Simulation summary

| Formula | Symmetry | Method | Result |
|---|---|---|---|
| monoclinic Hf1 S1 Te1 | C2/m, no. 12 | HSE06 | computed band gap 0.00 eV |
| Sr3Nb5O15 | P4/mbm | r²SCAN | energy of formation -3.10 eV per atom |
| tetragonal cesium tin bromide (CsSnBr₃) | P4/mbm, no. 127 | r2SCAN+rVV10 | hole mass (in the ab plane) 0.10 m_e; hole mass (along c) 0.074 m_e |
| tetragonal Cr1 Hf2 Pt1 | P4/mmm, no. 123 | r²SCAN | sizes of spin moments (with spin-orbit coupling, Cr) 1.22 μB; net spin moment (with spin-orbit coupling) 0.76 μB per formula unit |